First-principles data

r2SCAN gives Hf2GaSi (space group P21/m) an E_f of -0.76 eV atom⁻¹.
r²SCAN+rVV10 gives C14H17NO3 (space group P-1) an E_f of -0.25 eV atom⁻¹.
r2SCAN predicts that CuNi5Se8 (space group F-43m) has an E_f of -0.35 eV atom⁻¹.
r2SCAN gives Ti2MnB2 (space group Immm) an E_f of -0.67 eV atom⁻¹.
r²SCAN+rVV10 predicts that HgV2Se4 (space group C2/m) has an E_f of -0.66 eV atom⁻¹.
r²SCAN+rVV10 predicts that NpSn2Cl8 (space group C2/m) has an E_f of -1.63 eV atom⁻¹.
r2SCAN gives NaCaAlSi2O7 (space group P21) an E_f of -3.10 eV atom⁻¹.
r2SCAN gives Cs3Rb2IrO6 (space group C2/m) an E_f of -1.28 eV atom⁻¹.
r2SCAN predicts that RaB2O4 (space group Pbcn) has an E_f of -2.83 eV atom⁻¹.
r2SCAN gives beta-molybdenum digermanide (space group I4/mmm) an E_f of -0.10 eV atom⁻¹.
r2SCAN predicts that SrLa3Ni (space group Pm-3m) has an E_f of 0.01 eV atom⁻¹.
r²SCAN+U+rVV10 predicts that CrSn2F6 (space group C2/c) has an E_f of -2.44 eV atom⁻¹.